First-principles data

BaPt₃B₂ in P6/mmm, hexagonal by r2SCAN meta-GGA => density 13.61 g/cm³, mean distance to the nearest neighbour 2.464 Å, lattice constant a 5.683 Å, lattice constant c 3.247 Å, mean distance from the Pt site to its 4 nearest neighbours 2.308 Å
TiMo₄Al₃ in I4/mmm, tetragonal by EAM (force field) (remark: doubtful: the cell is unstable against strain in DFT) => shear modulus (Hill average) 26.42 GPa, Young's modulus (Hill average) 72.79 GPa, elastic constant C11 114.3 GPa, elastic constant C12 103.3 GPa, elastic constant C13 79.54 GPa, elastic constant C33 136.0 GPa
InBiS₂ in R3m, rhombohedral by RPA@r2SCAN => formation energy -0.45 eV per atom
Ta2Nb3C2N3 in P-6m2 by r2SCAN meta-GGA => volume 11.1 Å³ per atom